DFT results

At the BLYP level, Ag-site Pd (site 4 of 9) in Sn4Ag9Au3 in P3m1, trigonal (11.1% Pd) shows a N(E) within ~0.4 eV of E_F of 0.357 states/eV per atom.
According to r2SCAN, Hg3BeTe2S2 in Cmm2, orthorhombic has a cell volume per atom of 27.1 Å³/atom.
At the r2SCAN level, neutral Hf on the Ta site (site 2 of 5) in Ta7HfC8 in P2/m, monoclinic (32-atom cell, from the pure elements) shows a defect formation enthalpy ΔH_f of -0.97 eV.
According to PBEsol+DMFT, Sr-site La in Ni2SrSi2N in I4/mmm, tetragonal (1 in 5) has a largest long-lived d-shell local moment in the paramagnetic state of 0.053 μ_B and a max. instantaneous d moment of 0.974 μ_B.
According to r2SCAN+D3(BJ), Al2Mg2S5 in C2/m, monoclinic (remark: doubtful) has an electron effective mass of 0.45 m0.
According to r2SCAN, the neutral Mo vacancy in MoFr2Cl6 in Fm-3m, cubic (36-atom cell, from the pure elements) has a defect formation enthalpy ΔH_f of 8.37 eV.
According to r2SCAN+SOC, a WTiN(110) slab in I4_1md, tetragonal (6.0 Å film) has a N(E) within ~0.2 eV of E_F of 0.757 states/eV per atom.
According to HSE06, Pt2Ni4Al9 in R3, rhombohedral has a N(E) within ~0.4 eV of E_F of 0.199 states/eV per atom and an energy relative to the composition-weighted average of Al3Ni2 and Al3Pt2 in their P-3m1 forms of 11.53 meV/atom.
According to PBEsol, Si substituting for Al in MnCu2Al Heusler alloy in Fm-3m (25% Si) (remark: doubtful: the k-mesh, or the interpolation on it, may be too coarse) has a N(E) within ~0.4 eV of E_F of 0.377 states/eV per atom and a spin polarisation of the electronic states near the Fermi level of -18.99 %.
According to LDA, Zn-site Bi in ZnBF5 in C2/c, monoclinic (1 in 4) (remark: doubtful: it includes the strain energy of another functional's geometry) has a substitution energy of 2.18 eV.
At the BEEF-vdW level, NiCaO3 in R-3c, rhombohedral (remark: doubtful: it includes the strain energy of another functional's geometry) shows a heat of formation of -1.59 eV atom⁻¹.
At the r2SCAN level, Sr3SiO5 in I4/mcm shows a cell length a of 6.867 Å and a lattice parameter c of 10.81 Å.
According to HSE06, Mg-site Cu (11-fold site) in Sn2Pt2Mg3 in P6_3/mmc, hexagonal (1 in 18) (remark: doubtful: it includes the strain energy of another functional's geometry) has a substitution energy of 0.37 eV.
According to HSE06, the neutral O vacancy (next to 2 Sb and 1 Sc) in ScSbO4 in P2_1/c, monoclinic (24-atom cell) has a calculated widest gap in the density of states around E_F of 2.598 eV and a calculated energy gap between occupied and unoccupied states of 2.598 eV.
At the r2SCAN+rVV10 level, a NiPt2Fe(100) slab in I-4m2, tetragonal (7.4 Å film) shows an electron work function of 4.95 eV.
At the EAM (force field) level, an Al6Ni5Pt(010) slab in Cmmm, orthorhombic (6.2 Å film) shows a surface energy of 1.20 J m⁻².
At the r2SCAN+rVV10 level, the (110) surface of PtNi5 in P4/mmm (3.6 Å film) shows an electron work function of 5.25 eV.
At the LDA level, a ScCaB4(11-20) slab in P6/mmm, hexagonal (7.9 Å film) shows an electron work function of 3.50 eV.
According to PBEsol, a neutral Ag interstitial in RbAgPtF6 in P312 (27-atom cell) has a maximum host-atom displacement of 0.177 Å.
According to BEEF-vdW, a Ga2TiZr2(100) slab in P4/mbm, tetragonal (3.5 Å film) has a magnetic moment per atom of 0.64 μ_B/atom.
At the BLYP level, Cu3Zn5Au3 in Cm, monoclinic (remark: doubtful: it includes the strain energy of another functional's geometry) shows a heat of formation of -0.10 eV atom⁻¹.
According to HSE06, LaYAgZn in F-43m has a N(E) within ~0.4 eV of E_F of 0.745 states/eV per atom.
According to PBEsol, the neutral B vacancy in Ir5Sc2B4 in Fmmm, orthorhombic (33-atom cell, from the pure elements) has a defect formation enthalpy ΔH_f of 1.13 eV.
According to r2SCAN+D3(BJ), Te substituting for Se (6-fold site) in rhombohedral Bi2Se3 in R-3m (1 in 21) has a substitution energy of 0.57 eV.
According to r2SCAN, Hg2SiTe4 in I-42m, tetragonal (remark: doubtful) has a hole eff. mass (directional harmonic avg.) of 0.214 m0.
At the rSCAN level, Ca-site Sc in cubic antiperovskite Ca3GeO in Pm-3m, cubic (1 in 24) shows a calculated energy gap between occupied and unoccupied states of 0.000 eV.
According to r2SCAN, neutral Sb on the Mg site in Cu2MgSbS4 in I-42m, tetragonal (32-atom cell) has a N(E) within ~0.4 eV of E_F of 0.312 states/eV per atom.
According to PBEsol, Pt2CoFe in I4/mmm, tetragonal has an incompressibility of 243 GPa.
At the OFR2 level, Zr-site Na in VTi2Zr2N5 in R-3m, rhombohedral (1 in 8) (remark: doubtful: the cells may differ in a second way, such as a distortion that only some of them made, so their differences needn't come from the stated change) shows a N(E) within ~0.4 eV of E_F of 0.431 states/eV per atom.
At the PBEsol level, a (110)-oriented film of Zn2CaSr3 (about 8 Å thick, with Cd for the outermost Ca) shows a mean nearest-neighbour distance of 3.116 Å, a thickness between the outermost atoms of 5.698 Å and a substituent–host NN distance in the slab of 2.774 Å.
According to r2SCAN, RuNbK2O6 in Fm-3m, cubic has a N(E) within ~0.4 eV of E_F of 0.468 states/eV per atom.
According to r2SCAN, neutral O in an interstitial position in Pt7Ta in C2/m, monoclinic (32-atom cell, Ta-rich) has a defect formation enthalpy ΔH_f of 1.31 eV.